| compound | system | functional | remark | result |
|---|---|---|---|---|
| clean (111) facet of Pt | reaction RuCp2 → C10H9Ru* + H* (by C-H scission; RuCp2 = bis(cyclopentadienyl)ruthenium), 1.07 nm² supercell | RPBE//r²SCAN+rVV10 | r2SCAN+rVV10 missed its lab check on barriers; a higher saddle may lie on the way; crowded by its periodic images; its electronic state is in doubt; the adsorbed molecule has a nearly broken bond | activation barrier (from the adsorbed state) 1.14 eV |
| hydrogen-terminated Si(001)-2×1 surface, in-plane strain −1.5% (positive = tensile) | reaction GeH4(g) + H* → GeH3* + H2(g) (exchange with a surface group; the molecule's Ge atom gives one of its own H atoms to the leaving group, and takes the surface's) at a surface Si atom, 2.29 nm² surface cell | RPBE//r²SCAN+rVV10 | not checked against measurements; a lower path may exist | activation barrier (from the adsorbed state) 1.98 eV; transition-state energy (relative to the separated reactants) 2.16 eV; reverse barrier (from the adsorbed products) 2.25 eV; overall barrier (largest rise from any state to a later one, desorption included) 2.16 eV |
| H:Si0.5Ge0.5(100)-2×1 (two H per dimer, one on each atom) | reaction Si-H* + WF6 → Si-WF5* + HF (ligand exchange on a hydrogen-ended surface), 1.22 nm² surface cell | r²SCAN+rVV10 | not checked against measurements; a higher saddle may lie on the way; one random arrangement of the alloy | activation barrier (from the adsorbed state) 1.75 eV; transition-state energy (relative to the separated reactants) 1.40 eV; reverse barrier (from the adsorbed products) 0.59 eV; overall barrier (largest rise from any state to a later one, desorption included) 1.75 eV |
| bare TiN(100) | reaction InMe3 → InMe2* + Me* (InMe3 = trimethylindium), 1.16 nm² cell | optB88-vdW//r²SCAN+rVV10 | r2SCAN+rVV10 missed its lab check on barriers; a structure isn't fully relaxed | activation barrier (from the adsorbed state) 0.60 eV; transition-state energy (relative to the separated reactants) -0.67 eV |